Compound & Symmetry & Theory & Result \\
\hline
Sn5InFe3 & #191 & r²SCAN & DOS at E_F with SOC 0.39 per eV per atom \\
ScCoRu2C & P4/mmm & r²SCAN & principal EFG component V_zz at the Sc site -1.31 ×10²¹ V/m²; asymmetry parameter of the electric field gradient at Sc 0.00; magnitude of e²qQ/h at the Sc site 6.95 MHz; highest-frequency Sc NQR line 1.49 MHz; principal EFG component V_zz at the Co site -1.79 ×10²¹ V/m²; asymmetry parameter of the electric field gradient at Co 0.00 \\
Zr2Ba3S7 & #65 & r²SCAN+rVV10 shifted to the HSE06 gap & refractive index along the a axis at 589 nm 3.23; index of refraction for b-polarized light (589 nm) 3.21; index of refraction for c-polarized light (589 nm) 3.27 \\
D022 VAl3 & I4/mmm & r²SCAN & reflectance at a wavelength of 450 nm 57 %; reflectance at a wavelength of 550 nm 59 %; reflectance at a wavelength of 633 nm 53 %; reflectance at a wavelength of 650 nm 53 % \\